Simulation summary

We ran r²SCAN+U on Ni₄CoO₈ (C2/m) and found that its mean Bader charge on nickel atoms is 1.48 e, its mean Bader charge on cobalt atoms is 1.49 e and its mean Bader charge on oxygen atoms is -0.93 e. We ran DFT-r2SCAN on Sc₄SbN₂S (P-6m2) and found that its mean Bader charge on scandium atoms is 1.65 e, its mean Bader charge on antimony atoms is -1.11 e, its mean Bader charge on nitrogen atoms is -2.03 e and its mean Bader charge on sulfur atoms is -1.44 e. When C₁₆H₁₃ClO₂ (P2₁) is calculated with r²SCAN+rVV10, the mean Bader charge on carbon atoms is 0.11 e, the mean Bader charge on hydrogen atoms is 0.07 e, the mean Bader charge on oxygen atoms is -1.18 e and the mean Bader charge on chlorine atoms is -0.27 e. We ran r²SCAN+rVV10 on C₅H₉Br₃O₂ (P2₁/m) and found that its mean Bader charge on carbon atoms is 0.36 e, its mean Bader charge on hydrogen atoms is 0.05 e, its mean Bader charge on oxygen atoms is -1.11 e and its mean Bader charge on bromine atoms is -0.02 e. We ran DFT-r2SCAN on Fe₃Rh (P4/mmm) and found that its mean Bader charge on iron atoms is 0.23 e and its mean Bader charge on rhodium atoms is -0.70 e. We ran r²SCAN+rVV10 on GeVSe3 (P21/m) and found that its mean Bader charge on germanium atoms is 0.85 e, its mean Bader charge on vanadium atoms is 1.37 e and its mean Bader charge on selenium atoms is -0.74 e. We ran DFT-r2SCAN on Mg6Ag10Zn (P-31m) and found that its mean Bader charge on magnesium atoms is 1.55 e, its mean Bader charge on silver atoms is -0.88 e and its mean Bader charge on zinc atoms is -0.52 e. We ran DFT-r2SCAN on SrRu₄P₁₂ (Im-3) and found that its mean Bader charge on strontium atoms is 1.44 e, its mean Bader charge on ruthenium atoms is 0.06 e and its mean Bader charge on phosphorus atoms is -0.14 e. We ran DFT-r2SCAN on TiTaVIr (F-43m) and found that its mean Bader charge on titanium atoms is 1.34 e, its mean Bader charge on tantalum atoms is 0.78 e, its mean Bader charge on vanadium atoms is 0.38 e and its mean Bader charge on iridium atoms is -2.50 e. We ran DFT-r2SCAN on Ni₅SnS (P4/mmm) and found that its mean Bader charge on nickel atoms is 0.04 e, its mean Bader charge on tin atoms is 0.53 e and its mean Bader charge on sulfur atoms is -0.74 e. We ran DFT-r2SCAN on WPt₉Al₂ (P4/mmm) and found that its mean Bader charge on tungsten atoms is 1.44 e, its mean Bader charge on platinum atoms is -0.63 e and its mean Bader charge on aluminum atoms is 2.11 e. We ran DFT-r2SCAN on Gd2Au2Sn (P4/mbm) and found that its mean Bader charge on gadolinium atoms is 1.62 e, its mean Bader charge on gold atoms is -1.38 e and its mean Bader charge on tin atoms is -0.48 e. When Tl₂UO₂Cl₄ (C2/m) is calculated with r²SCAN+rVV10, the mean Bader charge on thallium atoms is 0.80 e, the mean Bader charge on uranium atoms is 2.87 e, the mean Bader charge on oxygen atoms is -0.92 e and the mean Bader charge on chlorine atoms is -0.65 e. When Zr₃SnP (Cmcm) is calculated with DFT-r2SCAN, the mean Bader charge on zirconium atoms is 1.25 e, the mean Bader charge on tin atoms is -1.69 e and the mean Bader charge on phosphorus atoms is -2.06 e. When Yb₂W₂C₃ (C2/m) is calculated with DFT-r2SCAN, the mean Bader charge on ytterbium atoms is 1.52 e, the mean Bader charge on tungsten atoms is 1.09 e and the mean Bader charge on carbon atoms is -1.74 e. We ran r²SCAN+rVV10 on CaCuBi₂ (P4/nmm) and found that its mean Bader charge on calcium atoms is 1.37 e, its mean Bader charge on copper atoms is -0.21 e and its mean Bader charge on bismuth atoms is -0.58 e. We ran r²SCAN+rVV10 on SrEuI2F2 (P4mm) and found that its mean Bader charge on strontium atoms is 1.64 e, its mean Bader charge on europium atoms is 1.59 e, its mean Bader charge on iodine atoms is -0.75 e and its mean Bader charge on fluorine atoms is -0.86 e. We ran DFT-r2SCAN on Ce₂Te₇O₁₇Cl₂ (P2/c) and found that its mean Bader charge on cerium atoms is 2.51 e, its mean Bader charge on tellurium atoms is 2.42 e, its mean Bader charge on chlorine atoms is -0.73 e and its mean Bader charge on oxygen atoms is -1.21 e. When tin disulfide (R-3m) is calculated with r²SCAN+rVV10, the mean Bader charge on tin atoms is 1.69 e and the mean Bader charge on sulfur atoms is -0.85 e. When C₁₀H₁₂N₂O₃S (P-1) is calculated with r²SCAN+rVV10, the mean Bader charge on carbon atoms is 0.20 e, the mean Bader charge on hydrogen atoms is 0.10 e, the mean Bader charge on oxygen atoms is -0.72 e, the mean Bader charge on nitrogen atoms is -0.50 e and the mean Bader charge on sulfur atoms is 0.01 e. We ran r²SCAN+rVV10 on cadmium polonide (F-43m) and found that its mean Bader charge on cadmium atoms is 0.49 e and its mean Bader charge on polonium atoms is -0.49 e. When Cu2AlGeTe4 (I-42m) is calculated with r²SCAN+rVV10, the mean Bader charge on copper atoms is 0.21 e, the mean Bader charge on aluminum atoms is 1.96 e, the mean Bader charge on germanium atoms is 0.42 e and the mean Bader charge on tellurium atoms is -0.70 e. When CsRbPbF₆ (P312) is calculated with DFT-r2SCAN, the mean Bader charge on cesium atoms is 0.95 e, the mean Bader charge on rubidium atoms is 0.92 e, the mean Bader charge on lead atoms is 2.48 e and the mean Bader charge on fluorine atoms is -0.73 e. We ran r²SCAN+U on RaYCuCoO₅ (P4/nmm) and found that its mean Bader charge on radium atoms is 1.62 e, its mean Bader charge on yttrium atoms is 2.25 e, its mean Bader charge on copper atoms is 1.09 e, its mean Bader charge on cobalt atoms is 1.58 e and its mean Bader charge on oxygen atoms is -1.31 e.